[LC-ωPBE-D3(BJ)/SMD//B3LYP-D4] W-N bond breaking by aqueous HCl etchant on surface-oxidized W nitride (surface cluster model WO2(OH)-NHWO2OH), with 3 extra waters treated explicitly, 1 mol L⁻¹ preassembled etchant, metal first coordinates the incoming group (remark: this method missed its lab check; the metal has fewer neighbors than in many solids, so may react far more easily than its film; the metal may hold too few waters; ωB97M-V's barriers on metals are below measured ones; forms with a further bridge, which can be much lower, were left out): Gibbs energy of activation at 25 °C taken as the largest increase from the reactants or any preceding minimum = 31.8 kJ/mol, common logarithm of the transition-state theory (TST) rate per bond per second with 1 molar pre-associated etchant at 25 °C = 7.2